Calculated properties

Mn₅SO₁₂H₈ (P1̄, triclinic) by HSE06 => calculated band gap 3.67 eV
AgAu₂Sb (P4/mmm, tetragonal) by r2SCAN => calculated band gap 0.00 eV
WBeZn₂N₄ (Pmn2₁, orthorhombic) by HSE06 => calculated band gap 3.95 eV
PaRb₂I₂Cl₄ (I4/mmm, tetragonal) by r2SCAN+rVV10 => calculated band gap 1.25 eV
dimethyltellurium diiodide (C2/c, monoclinic) by r2SCAN+rVV10 => calculated band gap 1.85 eV
Am₂Mn₂BaO₇ (I4/mmm, tetragonal) by r2SCAN+U => calculated band gap 0.00 eV
NiCu5Ga2 (P4/mmm) by r2SCAN => calculated band gap 0.00 eV
ABW-type AlCsSiO₄ by HSE06 => calculated band gap 6.40 eV
Na3U2PuN6 (C2/m) by r2SCAN => calculated band gap 0.35 eV
PdCa₂O₄ (Pbam, orthorhombic) by HSE06 => calculated band gap 2.44 eV
AgClO₄·H₂O (Pbca, orthorhombic) by HSE06 => calculated band gap 4.96 eV
ScCo3P2 (C2/m) by r2SCAN => calculated band gap 0.00 eV
TcRb₃N₃ (P2₁/c, monoclinic) by r2SCAN => calculated band gap 1.45 eV
Rb2RuBr4F2 (C2/m) by HSE06 => calculated band gap 2.29 eV
Si₂CN₄ (Aea2, orthorhombic) by HSE06 => calculated band gap 5.77 eV
C₁₂H₈N₂O₉P₂VZn₂ (P1̄, triclinic) by HSE06 => calculated band gap 3.28 eV